DFT results

## fcc Cu Σ3(111)[1-10] symmetrical tilt grain boundary with F solute, 1 solute atom per 0.66 nm²
DFT (r2SCAN) results
remark: not checked against measurements
FS segregation energy with the solute staying at the site exposed by cleavage, substitutional site in bulk Cu as zero (negative = bound): -1.73 eV